Computed values

Q: What does ωB97M-V/C-PCM//B3LYP-D4 give for Ge–H bond scission by HF(aq) in the Ge(SiH3)2F–H cluster model of SiGe (3 further explicit waters, etchant at 1 mol/L, associative path) (remark: this method missed its lab check; in ωB97M-V/SMD it lies below a neighboring minimum, so is no barrier from that side)?
A: The free energy of TS1 (Ge–F formation with H transfer) relative to the isolated reactants at 25 °C is 46.6 kJ/mol.

Q: What does r2SCAN-D4/SMD//B3LYP-D4 give for the aqueous oxidation of the Si-C bond of Si(OSiH3)3-CH3 (a cluster model of a low-k organosilicate) by H2O2 (3 further explicit waters, etchant at 1 mol/L, multistep oxidation) (remark: this method missed its lab check; in ωB97M-V/SMD it lies below a neighboring minimum, so is no barrier from that side)?
A: The G_rel of the 1st TS (Si–O formation with 2-fold H transfer, 25 °C, separated reactants as reference) is 85.8 kJ/mol.

Task: estimate the ωB97M-V/C-PCM//B3LYP-D4 result for aqueous germanium–germanium bond oxidation in the Ge(GeH3)F2–GeH3 cluster model of Ge with peracetic acid as the oxidant (3 further explicit waters, etchant at 1 mol/L, multistep oxidation) (remark: this method missed its lab check; in ωB97M-V/SMD it lies below a neighboring minimum, so is no barrier from that side).
Answer: free energy of TS1 (Ge–O formation with H transfer) relative to the isolated reactants at 25 °C 44.9 kJ/mol

Task: estimate the LC-ωPBE-D3(BJ)/SMD//B3LYP-D4 result for the aqueous cleavage of the Si-Br bond of SiH(SiH3)2-Br (a cluster model of silicon after a halogen's etch) by water (3 further explicit waters, in pure water, associative path) (remark: this method missed its lab check; no saddle was found, so a constrained structure stands in for it).
Answer: activation free energy from the separated reactants to the first transition state (Si–O bond formation) at 25 °C 22.3 kJ/mol